DFT results

Within ωB97X-D3(BJ), the gas-phase reaction Hf(CH3)2Cp2 + SiH(NH2)3 → HfH(CH3)Cp2 + Si(CH3)(NH2)3 (second reactant: a molecular model of a hydride on nitride; surface modeled: silicon nitride) is found to have an activation entropy at 298 K and 1 bar (from separated reactants, singlet path) of -215.9 J/(mol K) and a zero-point contribution to the activation enthalpy (from separated reactants, singlet path) of 13.1 kJ/mol.

the aqueous cleavage of the Hf-O bond of Hf(OH)3-OZr(OH)3 (a cluster model of doped or mixed HfO2) by H3PO4 (+3 explicit H₂O, c(etchant) = 1 mol/L, metal first coordinates the entering group, alternative to the most favorable path found) was studied in PBE0-D3(BJ)/SMD//B3LYP-D4 (remark: this method missed its lab check; the metal has fewer neighbors than in many solids, so may react far more easily than its film; the metal may hold too few waters; ωB97M-V's barriers on metals are below measured ones; forms with a further bridge, which can be much lower, were left out), where its Gibbs energy barrier at 25 °C (largest rise from the reactants or any minimum reached first) equals 72.6 kJ/mol.

Within HISS, the Si<sub>i</sub> defect in 4H-carborundum (total spin moment of 1 μB in the -1 charge state and 0 μB in the -2 charge state) (remark: one charge is never the lowest (negative U); such values missed their lab check) is found to have a relaxation energy (charge -1, from the geometry of charge -2) of 0.62 eV, a Huang Rhys factor (charge -1, from the geometry of charge -2) of 12, an effective phonon energy (charge -1, along the -1/-2 configuration coordinate) of 46 meV, a relaxation energy (charge -2, from the geometry of charge -1) of 0.54 eV, a Huang Rhys factor (charge -2, from the geometry of charge -1) of 10 and an effective phonon energy (charge -2, along the -1/-2 configuration coordinate) of 47 meV.

Within HSE06 on r2SCAN geometries, an extra Zn atom in phosphosilicate glass with one P to eight Si (Fermi level at mid-gap) (remark: not checked against measurements; the glass is a bond-switching model; no lower charge was tried) is found to have a most stable charge state of 0.00 e.

an isolated pair of neutral Ca and Cs atoms (lowest electronic state found, relative to the separate atoms) was studied in scalar-relativistic LDA (remark: not checked against measurements), where its interaction energy (3.25 Å apart) equals 0.315 eV, its interaction energy (3.5 Å apart) equals 0.092 eV, its interaction energy (3.75 Å apart) equals -0.120 eV and its interaction energy (4 Å apart) equals -0.234 eV.

Within HSE06 on r2SCAN geometries, an O atom (bonded to 1 In and 3 Zn; 3.59 Å from the defect) at an O vacancy (charge +2; the missing O was bonded to 1 In and 3 Zn; nearest metals Zn at 2.4 Å, Zn at 2.4 Å, Zn at 2.4 Å, In at 2.6 Å and Zn at 3.1 Å) in a-In–Ga–Zn–O with cation ratio In:Ga:Zn = 1:1:4 (remark: such values missed their lab check; a learned potential made the glass; includes a lasting rearrangement of the glass) is found to have a quadrupole coupling C_Q of ¹⁷O of -2.97 MHz.

N-doped 3C-SiC (F-43m, 4.5×10²⁰ cm⁻³, 0.926% of C sites substituted) (periodic dopants in the neutral charge state, lattice vectors of the r2SCAN-relaxed undoped host, spin-orbit effects omitted) was studied in r2SCAN meta-GGA (remark: not checked against measurements), where its shift on doping of the lowest level into which the conduction band edge splits equals -0.066 eV, its spectral weight of the lowest level into which the conduction band edge splits equals 33 %, its shift on doping of the second-lowest level into which the conduction band edge splits equals -0.007 eV and its spectral weight of the second-lowest level into which the conduction band edge splits equals 67 %.

Within PW6B95-D3(BJ)//ωB97X-D3(BJ), the reactant complex of the gas-phase reaction Si(CH3)3(N(CH3)2) + SiF(OH)(OSiH3)2 → Si(CH3)3(OSiF(OSiH3)2) + HN(CH3)2 (singlet; second reactant: a molecular model of a silanol beside a fluoride; surface modeled: silica) (remark: not checked against measurements) is found to have an enthalpy at 298 K relative to the separated reactants of -49.7 kJ/mol.

Within r2SCAN meta-GGA, Bi-substituted SiGe (F-43m, 0.926% Bi occupancy on the Ge site, 2.2×10²⁰ cm⁻³) (ordered-alloy model without spin-orbit coupling, periodic arrangement of neutral dopant atoms, undoped bulk r2SCAN cell dimensions) (remark: not checked against measurements) is found to have a Fermi level above the conduction band edge (undoped host with as many electrons in jellium) of 0.105 eV.

Within harmonic transition-state theory on RPBE//rev-vdW-DF2, the reaction CH3CH* → CH2CH* + H* on Ru(10-15) is found to have a log10 of the forward rate constant in s⁻¹ (200 °C) of 9.6, a log10 of the forward rate constant in s⁻¹ (300 °C) of 10.1, a log10 of the forward rate constant in s⁻¹ (400 °C) of 10.4 and a log10 of the backward rate constant in s⁻¹ (300 °C, per site at unit coverages) of 9.7.

Within RPBE ΔSCF on r2SCAN+rVV10 geometries, a surface Si atom (bonded to 4 Ni and Si, and to O of the adsorbate; level with the adsorbate-free surface's top heavy atom) beside intact adsorbed EtOH on clean NiSi(010) slab (Miller indices referred to the Pnma cell with b shortest) (coverage 0.89 × 10¹⁴ cm⁻²) (remark: its lab check passed, but had no case like this; the thin slab distorts; the surface is metastable, as it has a lower form) is found to have a core-level Si 2p3/2 binding energy (from the Fermi level, calibrated to one measured line) of 100.08 eV and a core-level Si 2p3/2 binding-energy shift (relative to the substrate's own line) of 0.41 eV.

Within rev-vdW-DF2 on r2SCAN+rVV10 geometries, one Bi atom on a free-standing 1H-MoTe<sub>2</sub> sheet with an isolated Mo vacancy (remark: not checked against measurements; leaving the opening costs more) is found to have a barrier to pass through the sheet from its deepest site of 2.20 eV.